In2BiAs in I-42d, No. 122
functional: r2SCAN+rVV10
mean phonon frequency (In): 113 cm-1
mean phonon frequency (Bi): 85 cm-1
mean phonon frequency (As): 164 cm-1

Cs2GeCl6 in Fm-3m, holes
functional: HSE06 + SOC
Seebeck coefficient at 900 K (doping 1e+18 per cm³): 836 μV/K
Seebeck coefficient at 900 K (doping 1e+19 per cm³): 638 μV/K
Seebeck coefficient at 900 K (doping 1e+20 per cm³): 439 μV/K
Seebeck coefficient at 900 K (doping 1e+21 per cm³): 241 μV/K

Ba5Y2Al2ZrO13 in P63/mmc, No. 194
functional: r2SCAN
energy above hull: 15 meV/atom
cohesive energy: 6.36 eV/atom
density: 5.22 g/cm³

Cr2O5 in Pmmn, at 300 K
functional: r2SCAN+U+rVV10
median speed (heat carriers along the best direction): 2.6 km/s
median lifetime (heat carriers along the best direction): 5.4 ps

Ag2CdGeTe4 in I-4, No. 82
functional: r2SCAN+rVV10
rms displacement at 298 K (Te, c): 0.147 Å
rms displacement at 298 K (Te, perpendicular to c): 0.140 Å

CuAlGeTe4 in I-4
functional: r2SCAN+rVV10
calculated least direct gap: 0.84 eV
calculated band gap with spin-orbit coupling: 0.14 eV

9R-barium manganese trioxide
functional: HSE06
electronic permittivity: 5.21
refractive index: 2.28
birefringence: 0.332
reflectance below the gap: 0.153
electronic polarisability: 9.05 Å³ per formula unit

BaTiF5 in C2/c, No. 15
functional: r2SCAN+U and HSE06
static dielectric constant: 7.2